Calculated properties

Task: estimate the PBEsol result for BaCaMg$_4$As$_4$ (P2/m, monoclinic) (-0.8% biaxial strain in the (001) plane) (remark: without LO-TO splitting).
Answer: top optical phonon 307 cm-1

Task: estimate the MACE-MPA-0 (machine-learned potential) result for Ga$_5$NP$_2$As$_2$ (R3m, rhombohedral).
Answer: volume 20.1 Å³/atom

Q: What does SCAN give for KNbSe3 (R3m)?
A: The mean electron mass is 0.41 m_e.

Task: estimate the PBE+D3(BJ) result for AlBNAs (P-6m2) (remark: without LO-TO splitting).
Answer: top optical phonon 961 cm-1

Q: What does MACE-MPA-0 (machine-learned potential) give for MgIr$_6$Ga$_6$ (P6/mmm, hexagonal) (remark: without LO-TO splitting)?
A: The top optical phonon is 267 cm-1.

Task: estimate the PBE+D3(BJ) result for CaTiO$_2$Cl$_2$ (Pmm2, orthorhombic).
Answer: volume 18.3 Å³/atom

Task: estimate the r2SCAN result for MgGa$_3$ (Pm-3m, cubic) (remark: without LO-TO splitting).
Answer: top optical phonon 231 cm-1

Q: What does PBE give for MgCdZnTe3 (P3m1) (+1% biaxial strain in the (0001) plane, other dimensions held) (remark: doubtful)?
A: The mean electronic relative permittivity is 7.739 and the long-wavelength refractive index (mean over directions) is 2.782.

Q: What does r2SCAN give for a free-standing 2D crystal of molybdenum diselenide (MoSe$_2$)?
A: The lattice constant a is 3.319 Å, the mean distance to the nearest neighbour is 2.532 Å, the height between the outermost atoms is 3.311 Å, the shortest distance from Mo to its first shell of neighbours is 2.532 Å and the longest distance from Mo to its first shell of neighbours is 2.532 Å.

Q: What does MACE-MPA-0 (machine-learned potential) give for MgCdGeSiO6 (R3)?
A: The volume is 10.4 Å³/atom.

Q: What does PET-MAD-S 1.6 (machine-learned potential) give for perovskite mercury titanate (R-3c, rhombohedral) (-2% uniaxial strain along [1-100])?
A: The volume is 11.4 Å³/atom.

Task: estimate the PBEsol result for In3GaP2As2 (Cm) (-0.5% uniaxial strain along [010]).
Answer: energy relative to the unstrained cell 0.185 meV/atom and uniaxial stress, positive in tension -0.441 GPa

In experiments on FeSi (phase not stated), the saturation moment per atom is 0.1 μB (5 K, disordered alloy, per Fe atom, magnetisation measurements).
Task: estimate the WC result for iron monosilicide (FeSi) (F-43m, cubic).
Answer: net moment 0.65 μB/atom

Q: What does r2SCAN give for Cu3NbSe2S2 (Cmm2)?
A: The energy of formation is -0.68 eV/atom.

Q: What does PBEsol give for Bi$_2$ScAlO$_6$ (P4/mmm, tetragonal)?
A: The energy of formation is -2.09 eV/atom.

Task: estimate the r2SCAN result for Zr2N2S (P63/mmc) (-1.5% uniaxial strain along [1-100]).
Answer: mean electron mass 0.42 m_e

Q: What does GFN1-xTB (tight binding) give for SnSi$_4$ (R3m, rhombohedral)?
A: The volume is 23.7 Å³/atom.

Q: What does PBEsol give for lead pyrophosphate (Pb$_2$P$_2$O$_7$) (P2$_1$/c, monoclinic) (+1.5% biaxial strain in the (001) plane) (remark: doubtful)?
A: The hole mass (harmonic mean over directions) is 1.091 m_e.

Task: estimate the MACE-MPA-0 (machine-learned potential) result for Ru$_2$Co$_3$Au$_3$ (P4mm, tetragonal).
Answer: lowest optical phonon at the zone centre (negative if imaginary) 63.38 cm⁻¹

When SiO2 (amorphous) is measured, the electron mass is 0.5 m_e (film, tunnelling effective mass, thermally grown thin oxide, Fowler-Nordheim tunnelling).
Q: What does PBE give for alpha-quartz silica (P3$_2$21, trigonal)?
A: The mean electron mass is 0.50 m_e.

Task: estimate the SevenNet-l3i5+D3(BJ) (machine-learned potential) result for SrY$_2$SnO$_6$ (R32, rhombohedral).
Answer: energy of formation -2.71 eV/atom

Q: What does PBE give for Li$_2$SbNbO$_6$ (R-3, rhombohedral) (+2% uniaxial strain along [11-20]) (remark: doubtful)?
A: The mean electron mass is 0.68 m_e.

Q: What does PET-OMAD-S (machine-learned potential) give for Ge$_8$Se$_3$Te$_5$ (Cm, monoclinic) (+3% biaxial strain in the (001) plane, other dimensions held)?
A: The energy relative to the unstrained cell is 11.67 meV/atom and the mean in-plane stress, positive in tension is 2.339 GPa.

Q: What does PBE give for HfZrCrN3 (Imm2) (at 6 GPa) (remark: doubtful)?
A: The density of states within about 0.2 eV of the Fermi level is 0.416 states/eV per atom.

Q: What does mBJ give for SnSi5 (P3m1) (+1% biaxial strain in the (0001) plane)?
A: The computed smallest direct gap is 0.787 eV.

Task: estimate the PBE result for Hf$_2$GeNbO$_8$ (Amm2, orthorhombic) (on the lattice of Hf2ZrNbO8).
Answer: density of states within about 0.4 eV of the Fermi level 0.106 states/eV per atom

Q: What does PBE+U give for La$_2$VO$_5$ (I4/m, tetragonal)?
A: The net moment is 0.00 μB/atom.

Q: What does PBEsol give for spinel copper aluminate (on the lattice of CuGa2O4)?
A: The elastic constant C44 is 71.82 GPa, the largest spin moment on one atom is 0.609 μB, the Poisson's ratio (Hill average) is 0.315, the longitudinal speed of sound in a polycrystal is 6.993 km/s, the transverse speed of sound in a polycrystal is 3.636 km/s and the elastic Debye temperature is 556.6 K.

Measurements on unstrained InSb (ZnS type, F-43m) find a band gap of 0.17 eV (298 K).
Task: estimate the r2SCAN+D3(BJ) result for wurtzite indium antimonide (P6$_3$mc, hexagonal) (-1% biaxial strain in the (10-10) plane).
Answer: computed band gap 0.00 eV

In experiments on unstrained GaAs (F-43m), the band gap is 1.43 eV (bulk).
Q: What does PBE give for zinc-blende GaAs (F-43m) (+2% uniaxial strain along [111], other dimensions held)?
A: The computed smallest direct gap is 0.290 eV.

Task: estimate the SCAN result for NaTiNBr (R3m) (+3% biaxial strain in the (0001) plane).
Answer: mean Fermi velocity 2.425 10⁵ m/s and largest spin moment on one atom 0.856 μB

Q: What does WC give for Zr$_4$Nb$_2$C$_3$N$_3$ (P-3m1, trigonal) (P-3m1 order with 33% unlike pairs) (remark: doubtful: it includes the strain energy of another functional's geometry)?
A: The energy of formation is -1.44 eV/atom.